ZrNbS₄ (P2/m, #10) was studied in HSE06+D3(BJ), where its volume equals 19.3 Å³/atom.
Sb5GaP5As (Pmm2) was studied in r2SCAN meta-GGA, where its volume equals 26.8 Å³/atom.
Pb₃Zn₃Se₅Te (P3m1, #156) was studied in r2SCAN meta-GGA, where its volume equals 30.9 Å³/atom.
Y2CoNi (P4/mmm) was studied in SevenNet-l3i5 (machine-learned potential), where its volume equals 19.2 Å³/atom.
Ca3Ag2Ga (P4/mmm) (+1% biaxial strain in the (100) plane) was studied in HISS, where its volume equals 26.4 Å³/atom.
GeSiC (P3̄m1, #164) ((0001) plane strained biaxially by -1.2%) was studied in rev-vdW-DF2, where its volume equals 14.7 Å³/atom.
ZnTiN2 (Pna21) was studied in PET-OMat-S (machine-learned potential), where its volume equals 12.3 Å³/atom.
Within AM05, Ge₂SSe (P4/mmm, #123) is found to have a volume of 20.4 Å³/atom.